Calculated properties

Compound  Space group  System  Functional  Result
PtNiCu2Al6  P3m1  -  DFT-HSE06  N(E) within ~0.4 eV of E_F 0.160 states/eV per atom
Mo2SeTe3  Pm  atomically thin sheet, 3-layer slab  optB86b-vdW  N(E) within ~0.2 eV of E_F 0.295 states/eV per atom